Simulation summary

AlN, Ca–Ti complex (CaAl–TiAl), charge +1, spin 1/2, about C1 symmetry, nucleus: Al with 4 N at 1.85 to 1.90 Å, 1.9 Å from the atom with the most spin, the higher in isotropic coupling's size of 2 such by DD-PBE0 on HSE06 geometries (remark: the isotropic part lacks core polarization) -> isotropic hyperfine parameter a for ²⁷Al -28.4 MHz, ²⁷Al dipolar hyperfine coupling b (A_∥ = a_iso + 2b) 0.87 MHz
alpha-Al2O3, La–O complex (La(Al)–O(i)), charge -1, spin 1/2, about C1 symmetry, nucleus: Al with 6 O at 1.80 to 2.05 Å, 2.41 Å from the atom with the most spin by DD-PBE0 on HSE06 geometries (remark: this charge is never the stable one; the isotropic part lacks core polarization) -> isotropic hyperfine parameter a for ²⁷Al -16.0 MHz, ²⁷Al dipolar hyperfine coupling b (A_∥ = a_iso + 2b) 0.92 MHz